* MgSiZr₂ [#123], constrained to the MgZr₂Ga lattice: MS2 calculated VBM–CBM gap 0.00 eV
* Y2CuSn [P4/mmm]: WC calculated VBM–CBM gap 0.00 eV
* As₃CdCsZn₃ [#25]: PBEsol calculated VBM–CBM gap 0.00 eV
* wurtzite BP, under biaxial strain of +0.75% in the (11-20) plane: MVS calculated VBM–CBM gap 1.11 eV; vs experiment: unstrained BP (F-43m): band gap 2.1 eV (indirect)
* Hf₃SSe₄Te [#156], -0.5% [11-20] uniaxial strain: HSE06+D3(BJ) calculated VBM–CBM gap 0.00 eV
* chalcopyrite GeP₂Zn [#122]: PBE0 calculated VBM–CBM gap 2.58 eV; vs experiment: band gap 2.2 eV
* Hf2ZrS3Se3 [P3m1], at 2 GPa: HSE06+D3(BJ) calculated VBM–CBM gap 0.67 eV
* CdTe: WC calculated VBM–CBM gap 0.53 eV; vs experiment: band gap 1.45 eV (bulk)
* rhombohedral graphite (C) [R-3m], -1% uniaxial strain along [11-20]: r2SCAN+rVV10 calculated VBM–CBM gap 0.00 eV; vs experiment: unstrained C (diamond, Fd-3m): band gap 5.4 eV (300 K)
* Br₂Fr [#12]: B1WC calculated VBM–CBM gap 3.09 eV
* F₆GeHTl [#1]: r2SCAN calculated VBM–CBM gap 5.45 eV
* GaSSbSe₃ [#1]: r2SCAN calculated VBM–CBM gap 1.53 eV